formula  space group  system  theory  result  measured
zinc blende LiBr  -  -  PET-OMAD-S+D3(BJ) (machine-learned potential)  bulk modulus K 23 GPa  LiBr (Fm-3m): bulk modulus = 23.8 GPa
orthorhombic ordered TaAs₀.₅P₀.₅  #44  under biaxial strain of -1% in the (001) plane  r2SCAN meta-GGA  lattice parameter a 3.331 Å; unit-cell edge length b 3.368 Å; c-axis lattice parameter 11.69 Å; crystallographic density D_x 11.85 g/cc; ⟨d_NN⟩ 2.541 Å; shortest P–neighbor distance in the first coordination shell 2.518 Å  -